crystal  case  method  intrinsic atomic orbital charge on Ce [e]  intrinsic atomic orbital charge on the 1-hydroxyethane-1,1-diphosphonate ligand [e]  mean intrinsic atomic orbital charge per water ligand [e]  intrinsic atomic orbital charge on the hydroxide ligand [e]  intrinsic atomic orbital charge on the most positive H [e]
[Ce(C2H6O7P2)(OH)(H2O)5]⁺ in aqueous solution  dodecahedral, singlet, ligand bound by 2 phosphoryl O, protonated at alcohol O and phosphoryl O ×2; ligand, in any protonation state: 1-hydroxyethane-1,1-diphosphonate  ωB97M-V/SMD//B3LYP-D4 with no outer waters  1.38  -1.10  0.19  -0.22  0.435